Simulation summary

* copper(I) bromide (CuBr), two-dimensional crystal: DFT (LDA) formation energy from the elements -0.4 eV/atom
* Mg4SnSiO8 [F-43m], -2.4% biaxial strain in the (001) plane: rigid-ion Morse (force field) energy difference ΔE with respect to the unstrained lattice 7.459 meV/atom, average in-plane stress (tensile positive) -4.792 GPa
* IGZO (InGaZnO4) [R3m], +2% uniaxial strain along [11-20], other dimensions held: DFT-PBEsol calculated electronic band gap 1.1 eV [observed: unstrained InGaZnO4 (R-3m): band gap 3.5 eV (single crystal)]
* LiAgCl2 [R-3m]: PBE+D3 reciprocal of the direction-averaged inverse hole effective mass 1.022 mₑ
* Cd2AsCl [P3m1], -1.2% biaxial strain in the (0001) plane: CHGNet 0.3.0 (machine-learned potential) lowest q = 0 optical phonon frequency ν_opt (minus sign if imaginary) 14.69 1/cm
* YAl2Si2 [P-3m1], at 8 GPa: DFT-r2SCAN calculated electronic band gap 0.0 eV [observed: YAl2Si2 (CaAl2Si2 type, P-3m1) at ambient pressure: band gap 0 eV (a metal, no gap)]
* BaFe2NbO6 [R3]: SCAN magnetic moment 0.0 μB per atom
* WRuIr2O8 [Cmmm]: DFT-r2SCAN density of states within about 0.4 eV of the Fermi energy 0.326 states/eV per atom
* 21R-silicon carbide: DFT-PBEsol lattice constant a 3.081 Å, lattice parameter c 52.89 Å, mass per unit volume 3.216 g cm⁻³, avg. NN distance r_NN 1.886 Å, shortest bond length from Si to its first coordination sphere 1.885 Å, maximum distance from Si to its first-shell neighbors 1.894 Å [observed: a = 3.073, c = 52.78 Å (21R, 300 K); SiC (alpha, P63mc): density 3.15 g/cm³ (single crystal)]
* zinc-blende aluminum arsenide [F-43m], +1.5% uniaxial strain along [001]: HSE06@PBE calculated min. direct gap 2.446 eV [observed: unstrained AlAs (zincblende, F-43m): smallest direct gap 3.02 eV (300 K)]
* GeSiO4 [P63mc], at 20 GPa: HSE06@PBE calculated electronic band gap 6.9 eV
* zinc-blende gallium nitride: DFT-PBE static ε_r 11 [observed: static permittivity 9.3 (zincblende)]